When the reaction O-H* + PH3 → O-PH2* + H2 on dried non-crystalline SiO₂ featuring exposed, strained Si sites and free OH groups at an areal density of 1.4 nm⁻² (1.45 nm² surface unit cell, gas-phase pressure of 10 Pa) is calculated with transition-state theory on ωB97M-V//r2SCAN+rVV10 (remark: r2SCAN+rVV10 missed its lab check on sticking probabilities; one patch of a glass that a learned potential made; other bonds change too; the slab has a lower form; with estimated vibrations), the decadic logarithm of the rate coefficient in s⁻¹ for reaction out of the adsorbed state at 250 °C is -19.8.